single O$_2$ molecule in an interstitial position in amorphous 1:5 In-Ga oxide / r2SCAN meta-GGA (remark: a learned potential made the glass; not checked against measurements, and a related check on crystals missed) / site-to-site spread (1σ) in the 0/-2 transition level for sites next to voids 0.12 eV / site-to-site spread (1σ) in the 0/-1 transition level for sites next to voids 0.28 eV / site-to-site spread (1σ) in the -1/-2 transition level for sites next to voids 0.14 eV
(O$_2$)_i in low-density a-InGaZnO$_4$ (ρ = 4.75 g cm⁻³) / HSE06 (relaxed in HSE06) (remark: a learned potential made the glass; not checked against measurements, and a related check on crystals missed) / site-to-site spread (1σ) in the -1/-2 transition level for sites next to voids 0.21 eV